Calculated properties

NbTa2HfC4 [No. 12], (010) facet, d_slab = 7.9 Å; r²SCAN; average DOS within approximately ±0.2 eV of the Fermi level: 0.330 states/eV per atom
SnCuO2 [No. 99], Sb(Cu), on 1 of 8 sublattice sites; PET-OMat-S (machine-learned potential) (remark: doubtful: it includes the strain energy of another functional's geometry); energy of substitution: -2.02 eV
In2GaAs2Sb [P3m1], neutral As-on-Sb antisite, 24-atom cell; RPBE; average DOS within approximately ±0.4 eV of the Fermi level: 0.068 states/eV per atom
PbSnTe2 [No. 166], Se(Te), on 1 of 14 sublattice sites; r²SCANh; calculated largest gap near EF: 0.897 eV; calculated ε(lowest unoccupied) − ε(highest occupied): 0.897 eV
AlGa2P2As [No. 156]; r²SCAN+D3(BJ)-ATM (remark: doubtful: it includes the strain energy of another functional's geometry); ΔEf: -0.55 eV/atom
ordered Ta1.5Nb0.5O5 [No. 38], neutral V(O) (site 4 of 6), 28-atom cell, chemical potentials of the pure elements; MACE-MPA-0+D3(BJ) (machine-learned potential); formation enthalpy: 4.58 eV
CaMgSi [P-6m2]; vdW-DF-C09 (remark: doubtful: it includes the strain energy of another functional's geometry); ΔEf: -0.31 eV/atom
GeBi2Te4 [R3m], sheet, 1 layer; HSE; calculated lowest direct band-gap energy E_dir: 0.852 eV [observed: bulk GeBi2Te4 (trigonal, R-3m): band gap 0.19 eV]
Pt3S2Se4 [No. 12], (010) facet, d_slab = 22.2 Å; DFT-LDA (remark: doubtful: it includes the strain energy of another functional's geometry); specific surface energy: 1.38 J/m^2
ordered HgSe0.25Te0.75 [No. 42]; PBE+D3(BJ); V/N: 32.7 Å3/atom
ordered InSe0.75S0.25 [No. 8], atomically thin sheet, number of layers: 2; DFT-LDA (remark: doubtful); ionisation energy: 5.88 eV
Co5NaO3F5 [No. 8], neutral V(Co) (next to 4 F and 2 O), simulation box of 28 atoms; GGA-PBE (remark: not the ground state); mean outward relaxation of the nearest neighbours around the defect: 0.125 Å; largest host-atom relaxation distance: 0.417 Å
Ta2O5 [Cmmm], neutral Cu interstitial, under +1.5% of biaxial strain in the (001) plane, 42-atom cell; GGA-PBE; largest host-atom relaxation distance: 0.155 Å
ordered In0.5Ga0.5AlO3 [No. 8], neutral Ga(Al) (4-fold site), simulation box of 30 atoms; HSE06@PBE; calculated largest gap near EF: 4.145 eV; calculated ε(lowest unoccupied) − ε(highest occupied): 4.145 eV
NbTiO4 [No. 113]; DFT-LDA; unit-cell parameter a: 4.684 Å; c lattice constant: 5.922 Å
orthorhombic magnesium germanium nitride, (100) facet, d_slab = 13.9 Å; GGA-PBE; ionisation energy: 4.83 eV